First-principles data

Task: estimate the DD-PBE0 on HSE06 geometries result for Te on O's site in monoclinic ZrO2 (P21/c) (charge +1, spin 1/2, on the O site with 3 Zr at a mean 2.09 Å, about C1 symmetry, nucleus: O with 3 Zr at 2.05 to 2.31 Å, 2.64 Å from the atom with the most spin) (remark: this charge is never the stable one).
Answer: isotropic ¹⁷O hyperfine coupling a -19.9 MHz, axial ¹⁷O hyperfine coupling b (A∥ = a + 2b) -14.8 MHz, quadrupole coupling eQVzz/h of ¹⁷O -0.59 MHz and net spin on the atom (in its Voronoi cell) 0.094 electrons

Q: What does HSE06 ΔSCF on r2SCAN+rVV10 geometries give for a C atom (in C5H7O2; bonded to O and 2 C; one of 2 alike) of reacted acetylacetone (enol) (split into C5H7O2 (on Ga) and H (on N)) on pristine GaN(10-10) (coverage 1.01 per nm²) (remark: not checked against measurements; other products may be lower; less sure, as electrons probably drifted into a level that the hole pulls down)?
A: The core-level C 1s binding-energy shift (relative to C bonded to O and 2 C in gaseous Hacac, C-O 1.25 Å, C-C 1.43 to 1.50 Å) is -0.95 eV.

Task: estimate the r2SCAN result for MoP (molybdenum monophosphide) (P-6m2) (WC-type structure, in tension along [0001], other stresses relaxed) (remark: past the first instability in r2SCAN).
Answer: shortest Mo-P distance (among the unstrained crystal's neighbours, at the highest stress) 2.74 Å and longest Mo-P distance (among the unstrained crystal's neighbours, at the highest stress) 2.74 Å

Task: estimate the BEEF-vdW on rev-vdW-DF2 geometries result for an ordered monolayer of the amine C4H11N (R-NH2 → RNH2*, R = butyl) on pristine Al(111) (4.84 molecules per nm², 1 per cell) (remark: not checked against measurements; a thicker slab binds a little more weakly).
Answer: reaction energy per molecule (from the uncoated surface and the gas, negative if favourable) -0.60 eV

Task: estimate the HSE06-D3//r2SCAN+rVV10 result for pyridine adsorbed on bare tetragonal SrTiO3(001), TiO2-ended (coverage 0.83 per nm², intact) (remark: the real surface's reconstruction is left out).
Answer: adsorption energy (negative if bound) -1.50 eV

Q: What does HSE06 on r2SCAN geometries give for an O atom (bonded to 4 In; 2.49 Å from the defect) at an O vacancy holding one H (charge +1; as H on metal; the missing O was bonded to 2 In and 2 Zn; nearest metals Zn at 1.9 Å, In at 2.1 Å, In at 2.2 Å, Zn at 2.7 Å and Zn at 3.4 Å) in amorphous oxide of In and Zn in the atomic ratio 1:2 (remark: such values missed their lab check; a learned potential made the glass; includes a lasting rearrangement of the glass)?
A: The quadrupole coupling C_Q of ¹⁷O is 3.09 MHz.

Task: estimate the RPBE ΔSCF on r2SCAN+rVV10 geometries result for an O atom (bonded to Mo, and to 2 Cu of the surface) of intact adsorbed MoO2Cl2 on pristine Cu(100) (coverage 0.99 per nm²) (remark: not checked against measurements; at best metastable, as a reacted form is lower).
Answer: core-level O 1s binding-energy shift (relative to O bonded to Mo in gaseous MoO2Cl2, after adding the adsorbate-free surface's work function) -3.33 eV

Task: estimate the DD-PBE0 on r2SCAN geometries result for an extra Sn atom in amorphous La2O3 (mean over cells' lowest sites) (remark: not checked against measurements; a learned potential made the glass; this method may prefer other sites).
Answer: transition level above valence band (+4/+2) 2.40 eV and transition level above valence band (+2/0) 3.99 eV